Calculated properties

| Formula | Space group | Theory | Remark | Hole eff. mass (directional harmonic avg.) [m_e] |
|---|---|---|---|---|
| NaCuCl2 | P4/mmm | PBE | doubtful: the gap is so narrow that the bands may be inverted | 1.125 |